Si₁₁As₄ in No. 12 by DFT (r2SCAN) => B_0 60 GPa